Simulation summary

| compound | space group | system | method | remark | result |
|---|---|---|---|---|---|
| 1T-HfSe₂ | P3̄m1 | - | PBE+rVV10L | - | lowest optical phonon at the zone centre (negative if imaginary) 92.48 cm⁻¹ |
| L10 FeNi | - | - | AM05 | without LO-TO splitting | highest zone-center phonon 309 cm-1 |
| TiCr₃O₆ | R3 | +4.5% shear strain between [1-100] and [0001] | PBE | - | mean distance to the nearest neighbour 1.965 Å; shortest distance from O to its first shell of neighbours 1.952 Å; longest distance from O to its first shell of neighbours 2.131 Å |
| Fe2CoPd2Ni | Amm2 | +3% uniaxial strain along [010], other dimensions held | PBEsol | - | density of states within about 0.2 eV of the Fermi level 0.863 states/eV per atom; spin polarisation near the Fermi level -65.27 %; largest spin moment on one atom 3.026 μB |
| Cr2VTe4 | C2/m | -1% biaxial strain in the (001) plane | PBEsol | - | density of states within about 0.2 eV of the Fermi level 0.587 states/eV per atom; spin polarisation near the Fermi level 32.76 %; largest spin moment on one atom 2.899 μB; energy relative to the unstrained cell 1.748 meV/atom; mean in-plane stress, positive in tension -1.233 GPa |
| YPdCd | F4̄3m | - | PBE | - | Poisson's ratio (Hill average) 0.378; longitudinal speed of sound in a polycrystal 3.694 km/s; transverse speed of sound in a polycrystal 1.637 km/s; elastic Debye temperature 188.7 K |
| HgSnSTe | P4/mmm | - | MACE-MPA-0 (machine-learned potential) | without LO-TO splitting | highest zone-center phonon 109 cm-1 |
| ordered Si₀.₅Sn₀.₅ | Fm3̄m | - | r²SCAN | doubtful | energy relative to the Amm2 structure -8.44 meV/atom |
| PtSSe | C2/m | - | PBE+D3(BJ) | - | shortest distance from Se to its first shell of neighbours 2.506 Å; longest distance from Se to its first shell of neighbours 2.515 Å |
| CrMnPGe | P3m1 | - | PBEsol | not the ground state | formation energy -0.34 eV/atom |
| CdMnSeTe | Cm | -0.5% biaxial strain in the (001) plane | PBEsol | - | calculated band gap 0.21 eV |
| tetragonal LaOCl | P4/nmm | - | PBEsol | - | calculated band gap 4.43 eV |